{"formula": "KLuTe4", "sg": "P4/nbm", "xc": "PET-OMat-S (machine-learned potential)", "lowest q = 0 optical phonon frequency ν_opt (minus sign if imaginary) [cm-1]": 28.81}
{"formula": "Nb2Hf2C3", "sg": "R3m", "case": "on the lattice of Cr2Hf2C3", "xc": "r2SCAN", "average nearest-neighbor distance ⟨dNN⟩ [Å]": 2.137, "average distance from the Nb site to its first coordination shell [Å]": 2.149}
{"formula": "Bi2RuTiO6", "sg": "C2/m", "xc": "PBEsol", "ρ [g cm⁻³]": 8.964, "average nearest-neighbor distance ⟨dNN⟩ [Å]": 2.036, "cell length a [Å]": 5.846, "cell length b [Å]": 5.430, "cell length c [Å]": 7.759, "β (conventional cell) [deg]": 94.26}
{"formula": "BaCu2Si", "sg": "P63/mmc", "xc": "PBEsol", "volume per atom [Å^3/atom]": 20.7}
{"formula": "Zr3ScPt4Pd8", "sg": "I4/mmm", "xc": "PET-OMat-S (machine-learned potential)", "B0 [GPa]": 177}
{"formula": "BeTl2GeTe4", "sg": "Fmm2", "xc": "vdW-DF2", "remark": "doubtful: it includes the strain energy of another functional's geometry", "ΔE relative to the I-42m ordered structure (100% unlike pairs) [meV atom⁻¹]": 19.50}
{"formula": "PbGe2Se2Te", "sg": "P3m1", "xc": "r2SCAN", "ρ [g cm⁻³]": 6.511, "average nearest-neighbor distance ⟨dNN⟩ [Å]": 2.803, "cell length a [Å]": 4.145, "cell length c [Å]": 10.93, "average of the 6 shortest interatomic distances from the Ge site [Å]": 2.937}
{"formula": "MoW2Se3Te3", "sg": "P3m1", "case": "under 2 GPa", "xc": "HSE06", "calculated band gap [eV]": 0.00}
{"formula": "NbO2", "sg": "Fmm2", "experiment": "NbO2 (I41/a): band gap 0.88 eV", "xc": "SOGGA", "calculated band gap [eV]": 0.00}
{"formula": "VW2Se4Te2", "sg": "P3m1", "case": "at the lattice parameters of TaW2Se4Te2", "xc": "HSE06", "remark": "doubtful", "calculated band gap [eV]": 0.36}
{"formula": "RbNbCl6", "sg": "C2/m", "xc": "r2SCAN", "ρ [g cm⁻³]": 2.791, "average nearest-neighbor distance ⟨dNN⟩ [Å]": 2.511, "cell length a [Å]": 8.032, "cell length b [Å]": 9.625, "cell length c [Å]": 6.272, "β (conventional cell) [deg]": 106.3}
{"formula": "CoGa2O6", "sg": "Pnnm", "case": "magnetic ordering: ferromagnetic", "xc": "BEEF-vdW", "magnetic moment per atom [μ_B/atom]": 0.33}